{"compound": "spinel magnesium thioaluminate", "system": "neutral vacant Mg site (VMg), supercell of 28 atoms", "method": "DFT (r2SCAN)", "net spin magnetic moment per cell [Bohr magnetons]": 1.998, "maximum spin magnetic moment on a single atom [Bohr magnetons]": 0.294}
{"compound": "β-tin nitride", "space_group": "P63/m, no. 176", "system": "neutral vacant Sn site (VSn), supercell of 28 atoms", "method": "PBE+D3(BJ)", "net spin magnetic moment per cell [Bohr magnetons]": 4.001, "maximum spin magnetic moment on a single atom [Bohr magnetons]": 0.664}
{"compound": "tetragonal TiLaRbO4", "space_group": "I4mm, no. 107", "system": "P replacing O (PO) (5-fold site), 1 out of 20", "method": "DFT-PBEsol", "net spin magnetic moment per cell [Bohr magnetons]": 1, "maximum spin magnetic moment on a single atom [Bohr magnetons]": 0.478}
{"compound": "rhombohedral Y2Sc4O9", "space_group": "R3, no. 146", "system": "N replacing O (NO) (site 3 of 5), N doping level: 5.56%", "method": "DFT (r2SCAN)", "net spin magnetic moment per cell [Bohr magnetons]": 1, "maximum spin magnetic moment on a single atom [Bohr magnetons]": 0.670}
{"compound": "orthorhombic AsSbSe3", "space_group": "Pnma, no. 62", "system": "Si replacing Sb (SiSb), 1 out of 8", "method": "r2SCAN+rVV10", "net spin magnetic moment per cell [Bohr magnetons]": 1, "maximum spin magnetic moment on a single atom [Bohr magnetons]": 0.207}
{"compound": "spinel tricobalt tetroxide", "system": "neutral H interstitial (H(i)), supercell of 28 atoms", "method": "DFT-PBE", "remark": "doubtful", "net spin magnetic moment per cell [Bohr magnetons]": 1, "maximum spin magnetic moment on a single atom [Bohr magnetons]": 2.223}
{"compound": "BeSiP2", "space_group": "R3m", "system": "neutral Be vacancy, 52-atom cell", "method": "hybrid DFT (HSE06)", "remark": "doubtful", "net spin magnetic moment per cell [Bohr magnetons]": 2}
{"compound": "rhombohedral GaInO3", "space_group": "R3c, no. 161", "system": "Cd replacing In (CdIn), 1 out of 8", "method": "DFT-PBEsol", "net spin magnetic moment per cell [Bohr magnetons]": 1, "maximum spin magnetic moment on a single atom [Bohr magnetons]": 0.097}
{"compound": "ferroelectric LiNbO3", "space_group": "R3c", "system": "Zr substituting for Nb, 1 in 8", "method": "DFT-PBE", "net spin magnetic moment per cell [Bohr magnetons]": 1, "maximum spin magnetic moment on a single atom [Bohr magnetons]": 0.088}
{"compound": "orthorhombic zirconium dioxide", "space_group": "Ccce, no. 68", "system": "N replacing O (NO), 12.5% N-doped, under -3.6% (110) epitaxial strain", "method": "AM05", "net spin magnetic moment per cell [Bohr magnetons]": 1, "maximum spin magnetic moment on a single atom [Bohr magnetons]": 0.433}
{"compound": "hexagonal MgRbBO3", "space_group": "P63/mmc, no. 194", "system": "neutral vacant Rb site (VRb), supercell of 36 atoms", "method": "DFT (LDA)", "remark": "doubtful: the moment doesn't fit the electron count, so bands are partly filled on this k-mesh", "net spin magnetic moment per cell [Bohr magnetons]": 0.739, "maximum spin magnetic moment on a single atom [Bohr magnetons]": 0.077}
{"compound": "TiGe3O8", "space_group": "Cmmm", "system": "F substituting for O (site 2 of 3), 1 in 16", "method": "DFT (r2SCAN)", "remark": "doubtful: the run may have ended in a false, metastable or unconverged electronic or spin state", "net spin magnetic moment per cell [Bohr magnetons]": 0.000, "maximum spin magnetic moment on a single atom [Bohr magnetons]": 0.000}
{"compound": "trigonal MoWSe3Te", "space_group": "P3m1, no. 156", "system": "I replacing Se (ISe) (site 6 of 6), I doping level: 16.7%", "method": "hybrid DFT (HSE06)", "remark": "doubtful", "net spin magnetic moment per cell [Bohr magnetons]": 0.038, "maximum spin magnetic moment on a single atom [Bohr magnetons]": 0.029}
{"compound": "cubic ZnMg3O4", "space_group": "Pm-3m, no. 221", "system": "neutral vacant Mg site (VMg), supercell of 32 atoms", "method": "PBE+D3(BJ)", "remark": "doubtful: the moment doesn't fit the electron count, so bands are partly filled on this k-mesh", "net spin magnetic moment per cell [Bohr magnetons]": 0.847, "maximum spin magnetic moment on a single atom [Bohr magnetons]": 0.053}
{"compound": "chalcopyrite zinc germanium phosphide", "space_group": "I-42d, no. 122", "system": "neutral vacant Zn site (VZn), supercell of 40 atoms", "method": "BLYP", "remark": "doubtful", "net spin magnetic moment per cell [Bohr magnetons]": 0.201, "maximum spin magnetic moment on a single atom [Bohr magnetons]": 0.029}
{"compound": "GaAl3O6", "space_group": "R3", "system": "Pb substituting for Al (site 2 of 3), 1 in 12", "method": "DFT (LDA)", "net spin magnetic moment per cell [Bohr magnetons]": 0.927, "maximum spin magnetic moment on a single atom [Bohr magnetons]": 0.249}
{"compound": "BAs", "system": "C substituting for As in a sheet, 1 in 16", "method": "DFT-PBEsol", "remark": "doubtful", "net spin magnetic moment per cell [Bohr magnetons]": 0.932}
{"compound": "m-hafnia", "system": "N replacing O (NO) (4-fold site), N doping level: 6.25%", "method": "DFT (r2SCAN)", "net spin magnetic moment per cell [Bohr magnetons]": 1, "maximum spin magnetic moment on a single atom [Bohr magnetons]": 0.495}
{"compound": "LiNbO3-type manganese titanate", "system": "Ni replacing Mn (NiMn), 1 out of 8", "method": "DFT-PBEsol", "net spin magnetic moment per cell [Bohr magnetons]": 3, "maximum spin magnetic moment on a single atom [Bohr magnetons]": 4.143}
{"compound": "rhombohedral Al2PAs", "space_group": "R3m, no. 160", "system": "neutral vacant As site (VAs), supercell of 28 atoms", "method": "DFT-PBEsol", "remark": "doubtful", "net spin magnetic moment per cell [Bohr magnetons]": 0.999}
{"compound": "monoclinic Si3GeO8", "space_group": "C2, no. 5", "system": "B replacing Si (BSi) (site 1 of 2), 1 out of 12", "method": "DFT (r2SCAN)", "net spin magnetic moment per cell [Bohr magnetons]": 1, "maximum spin magnetic moment on a single atom [Bohr magnetons]": 0.268}
{"compound": "rhombohedral Al2YSc2N5", "space_group": "R-3m, no. 166", "system": "C replacing N (CN) (next to 3 Al and 3 Sc), C doping level: 20%", "method": "DFT-PBEsol", "remark": "doubtful", "net spin magnetic moment per cell [Bohr magnetons]": 0.272, "maximum spin magnetic moment on a single atom [Bohr magnetons]": 0.107}
{"compound": "trigonal NbSnS4", "space_group": "P3m1, no. 156", "system": "Cr replacing Nb (CrNb), 1 out of 4", "method": "hybrid DFT (HSE06)", "net spin magnetic moment per cell [Bohr magnetons]": 3, "maximum spin magnetic moment on a single atom [Bohr magnetons]": 3.045}
{"compound": "Li3Sb", "space_group": "Fm-3m", "system": "neutral Sb vacancy, 64-atom cell", "method": "r2SCAN+D3(BJ)", "remark": "doubtful", "net spin magnetic moment per cell [Bohr magnetons]": 0.499, "maximum spin magnetic moment on a single atom [Bohr magnetons]": 0.009}
{"compound": "trigonal SiSn", "space_group": "P3m1, no. 156", "system": "neutral vacant Si site (VSi) (site 2 of 3), supercell of 24 atoms", "method": "DFT-PBEsol", "net spin magnetic moment per cell [Bohr magnetons]": 0.008, "maximum spin magnetic moment on a single atom [Bohr magnetons]": 0.001}
{"compound": "In5GaS6", "system": "Ge substituting for In (site 2 of 3) in a sheet, 1 in 15", "method": "DFT-PBEsol", "remark": "doubtful", "net spin magnetic moment per cell [Bohr magnetons]": 0.500, "maximum spin magnetic moment on a single atom [Bohr magnetons]": 0.064}
{"compound": "tetragonal BTO", "system": "neutral vacant Ti site (VTi), supercell of 30 atoms", "method": "DFT-PBEsol", "net spin magnetic moment per cell [Bohr magnetons]": 3.998, "maximum spin magnetic moment on a single atom [Bohr magnetons]": 0.369}
{"compound": "thenardite (sodium sulphate)", "system": "Cl replacing O (ClO), 1 out of 16", "method": "DFT (LDA)", "net spin magnetic moment per cell [Bohr magnetons]": 1, "maximum spin magnetic moment on a single atom [Bohr magnetons]": 0.381}
{"compound": "orthorhombic HInO2", "space_group": "Pmn21, no. 31", "system": "Zn replacing In (ZnIn), 1 out of 8", "method": "revPBE", "net spin magnetic moment per cell [Bohr magnetons]": 1, "maximum spin magnetic moment on a single atom [Bohr magnetons]": 0.108}
{"compound": "trigonal Ga2In2S3Se", "space_group": "P3m1, no. 156", "system": "Br replacing S (BrS) (site 3 of 3), 1 out of 12", "method": "PBE+D3(BJ)", "remark": "doubtful", "net spin magnetic moment per cell [Bohr magnetons]": 0.111, "maximum spin magnetic moment on a single atom [Bohr magnetons]": 0.006}
{"compound": "rhombohedral VGaC2", "space_group": "R3m, no. 160", "system": "W replacing vanadium (W(V)), 1 out of 7", "method": "vdW-DF-cx", "remark": "doubtful", "net spin magnetic moment per cell [Bohr magnetons]": 0.003, "maximum spin magnetic moment on a single atom [Bohr magnetons]": 0.001}
{"compound": "tetragonal Ta2BaLi2O7", "space_group": "I4/mmm, no. 139", "system": "neutral vacant Li site (VLi), supercell of 24 atoms", "method": "DFT-PBEsol", "net spin magnetic moment per cell [Bohr magnetons]": 0.909, "maximum spin magnetic moment on a single atom [Bohr magnetons]": 0.129}